DFT (r2SCAN) run on cubic Ir (Fm-3m), exchange of a solute Ga atom with a neighboring Ir vacancy, hop length 2.72 Å, hop vector (0, 0.5, 0.5) in units of the lattice vectors a, b, c (remark: not checked against measurements) finished: saddle-point energy relative to the initial state = 0.34 eV
DFT-PBEsol run on hexagonal Ru (P63/mmc), exchange of a solute Ti atom with a neighboring Ru vacancy, hop length 2.7 Å, hop vector (1, 1, 0) in units of the lattice vectors a, b, c (remark: not checked against measurements) finished: saddle-point energy relative to the initial state = 1.06 eV